tetragonal Br2Cl4Rb2Zr (I4/mmm) / AM05 (remark: doubtful) / orientationally averaged effective hole mass (harmonic average): 1.421 m_e
rhombohedral MoP3TaW (R3) / DFT-r2SCAN / cell volume per atom: 14.9 A^3/atom
trigonal Ba2S3Sr (P-3m1) / DFT-PBEsol / elastic-constant Debye temperature T_D: 275.9 K
monoclinic ordered MgSn0.5Ge0.5AsP (C2) / PET-MAD-S 1.6 (machine-learned potential) / formation energy: -0.38 eV/atom